Co3NiMn4 [Im-3m, No. 229] by LDA (remark: doubtful: it includes the strain energy of another functional's geometry) => ΔH_mix relative to NiMn (Pm-3m) and CoMn (Pm-3m) 15.28 meV per atom